Computed values

PET-OMat-S (machine-learned potential) run on Mn2B2Si [Cmmm], (001)-plane biaxial strain: -0.8% finished: E(ε) − E(0) = 1.460 meV/atom, avg. in-plane stress (+ = tension) = -3.089 GPa
DFT-PBEsol run on MoGeC2 [P3m1] finished: bulk modulus K = 206 GPa
DFT-PBEsol run on AlWN3 [P21/m] finished: εs = 14.4
DFT-PBEsol run on Sc2YN3 [P21/m] (remark: without LO-TO splitting) finished: ω_max(Γ) = 620 cm⁻¹
DFT-PBEsol run on La2YSnN [P4/mmm] finished: ρλ figure of merit for basal-plane transport = 15.02 10⁻¹⁶ Ω m², ρλ product along [001] = 14.10 10⁻¹⁶ Ω m², Poisson's ratio from the Hill-averaged bulk and shear moduli = 0.259, longitudinal wave velocity of the polycrystalline aggregate = 4.613 km/s, polycrystalline shear wave velocity = 2.630 km/s, Debye temperature from elastic constants = 300.3 K
MACE-MPA-0+D3(BJ) (machine-learned potential) run on GaAlTe2Se [Cmc21] finished: largest normal-mode wavenumber at the simulation cell's Brillouin-zone center = 267.0 cm⁻¹, formation energy referenced to the Cmc21 phases of GaAlSe3 and GaAlTe3 = 6.521 meV/atom
DFT-HSE06 run on Mg4CoNiO6 [C2/m] finished: largest normal-mode wavenumber at the simulation cell's Brillouin-zone center = 645.8 cm⁻¹, maximum site-projected spin moment = 2.688 μB, formation energy referenced to the P-3m1 phases of Mg2NiO3 and Mg2CoO3 = 1.766 meV/atom
DFT-HSE06 run on ordered CaHf0.5Zr0.5Sb1.5P0.5 [Pm] finished: electronic density of states near the Fermi level (within about 0.4 eV) = 0.163 states/eV per atom, formation energy referenced to the P2/m phases of Ca2HfZrSb4 and Ca2HfZrP4 = 36.50 meV/atom
PET-MAD-S 1.6 (machine-learned potential) run on Li2LaBiTe4 [P2/m] finished: bulk modulus K = 33 GPa
rVV10 run on SnPb5O8 [P-1] (remark: doubtful) finished: average electron effective mass = 1.24 mₑ
r2SCAN+D3(BJ) run on MgCu2SiS2Se2 [C2] finished: directionally averaged hole effective mass (harmonic mean) = 0.606 mₑ
PBEsol+DMFT run on Ba2Co2OSe2F2 [I4/mmm] finished: largest local d moment surviving at long times in the paramagnet = 2.847 μB, max. d-shell μ_inst = 2.878 μB
HSE12s run on Ti2NiAg [P4/mmm], at the lattice parameters of Sc2NiAg finished: electronic density of states near the Fermi level (within about 0.2 eV) = 0.481 states/eV per atom, spin polarisation of the electronic states near the Fermi level = 12.10 %, maximum site-projected spin moment = 1.112 μB
DFT-PBEsol run on Ti2InC [R3m] finished: formation enthalpy = -0.74 eV/atom
r2SCAN+SOC run on NbCuNi6 [Cmmm] finished: atomic volume = 11.4 Å³/atom
PET-OMat-S (machine-learned potential) run on FePd [I41/amd] finished: Voigt–Reuss–Hill shear modulus = 43.00 GPa, Young's modulus (Voigt–Reuss–Hill average) = 117.7 GPa, c11 = 173.8 GPa, c12 = 155.9 GPa, c13 = 120.3 GPa, c33 = 197.3 GPa
SevenNet-l3i5 (machine-learned potential) run on V3GaO8 [Cm], -3.6% strain along [010], no Poisson relaxation finished: wavenumber of the lowest-lying optical phonon at the Brillouin zone centre (negative if imaginary) = 89.65 cm⁻¹
DFT-PBEsol run on Sr2Cu [Pnnm], at the lattice parameters of Sr2Au finished: wavenumber of the lowest-lying optical phonon at the Brillouin zone centre (negative if imaginary) = 33.15 cm⁻¹
evGW@r2SCAN run on SiBr4 [I-42m] finished: calculated lowest direct bandgap = 8.393 eV
r2SCAN+D3(BJ)+SOC run on pyrochlore Lu2Ti2O7, at p = 6 GPa finished: atomic volume = 11.0 Å³/atom
DFT-PBEsol run on Rb2TlInBr4 [P2/m] finished: wavenumber of the lowest-lying optical phonon at the Brillouin zone centre (negative if imaginary) = 20.43 cm⁻¹, ⟨ε∞⟩ = 3.652, n∞ (orientational average) = 1.911
TM run on CaSe2 [Cmcm] finished: atomic volume = 26.2 Å³/atom
DFT-PBEsol run on Ti2As [P4/nmm] finished: wavenumber of the lowest-lying optical phonon at the Brillouin zone centre (negative if imaginary) = 105.7 cm⁻¹
DFT-PBEsol run on Cs2P2SO5 [Imm2], +2% (001) biaxial strain, out-of-plane dimension fixed finished: E(ε) − E(0) = 1.845 meV/atom, avg. in-plane stress (+ = tension) = 0.601 GPa